Computed values

| Formula | Space group | System | Method | Remark | Magnetic moment [μB per atom] |
|---|---|---|---|---|---|
| MgMnTeSe | Pmm2 | - | SCAN+rVV10 | - | 1.25 |
| Zr3Fe2Rh(110) | P4/mmm | 9.0 Å film | DFT (r2SCAN) | - | 0.33 |
| NiFe(100) | P4/nmm | 4.9 Å film | vdW-DF-cx | - | 1.66 |
| FeRh2Co | I-4m2 | - | DFT (LDA) | - | 0.87 |
| vanadium(IV) selenide (VSe2) | Cmce | 2D form, 2 layers | DFT (LDA) | - | 0.30 |
| RhPt2 | - | (001) surface slab, about 12 Å thick, with Ni for the outermost Pt | DFT (PBEsol) | - | 0.30 |
| LiUN2 | I4_1/amd | - | PBEsol+SOC | doubtful | 0.15 |
| ZrFeSb | P6_3mc | - | MS0 | - | 0.47 |